InSnI3 (R3c)
functional: r2SCAN
calculated density: 4.47 g/cm3
energy above the lowest-energy combination of other phases: 37 meV atom⁻¹
atomization energy per atom: 2.39 eV atom⁻¹

CaEu4O5 (I4/m)
functional: r2SCAN
calculated density: 7.71 g/cm3
energy above the lowest-energy combination of other phases: 24 meV atom⁻¹
atomization energy per atom: 5.55 eV atom⁻¹
DOS(EF): 0.40 per eV per atom

SbCl3F6 (P-1)
functional: r2SCAN+D4
calculated density: 3.14 g/cm3
energy above the lowest-energy combination of other phases: -14 meV atom⁻¹

K3Au3Sb2 (R-3m)
functional: r2SCAN+rVV10
calculated density: 6.71 g/cm3
energy above the lowest-energy combination of other phases: -31 meV atom⁻¹
atomization energy per atom: 2.98 eV atom⁻¹

CaAgF4 (I4/mcm)
functional: r2SCAN
calculated density: 4.53 g/cm3
energy above the lowest-energy combination of other phases: -12 meV atom⁻¹
atomization energy per atom: 4.21 eV atom⁻¹

CsMnAs (P4/nmm)
functional: PBE
calculated density: 3.85 g/cm3
energy above the lowest-energy combination of other phases: -41 meV atom⁻¹
atomization energy per atom: 2.88 eV atom⁻¹
DOS(EF): 0.45 per eV per atom

Rb2PtO2 (Immm), no spin
functional: r2SCAN
calculated density: 7.27 g/cm3
atomization energy per atom: 3.72 eV atom⁻¹

C2NCl3 (R3m)
functional: r2SCAN+D4
calculated density: 1.80 g/cm3
energy above the lowest-energy combination of other phases: 290 meV atom⁻¹

NaCuS (P63/mmc)
functional: r2SCAN+rVV10
calculated density: 3.79 g/cm3
energy above the lowest-energy combination of other phases: 16 meV atom⁻¹
atomization energy per atom: 3.57 eV atom⁻¹

ordered CuI0.75Br0.25 (P-43m)
functional: r2SCAN+rVV10
calculated density: 5.79 g/cm3
energy above the lowest-energy combination of other phases: 39 meV atom⁻¹
atomization energy per atom: 2.99 eV atom⁻¹

Rb2MgO2 (Ibam)
functional: r2SCAN+rVV10
calculated density: 4.07 g/cm3
energy above the lowest-energy combination of other phases: 10 meV atom⁻¹
atomization energy per atom: 3.72 eV atom⁻¹

Cr2H5 (C2/c)
functional: r2SCAN
calculated density: 3.38 g/cm3
atomization energy per atom: 2.57 eV atom⁻¹